monoclinic Ga2InP3(100) surface in C2, film thickness 17.7 Å / PBEsol+D3(BJ) / ionization potential 5.21 eV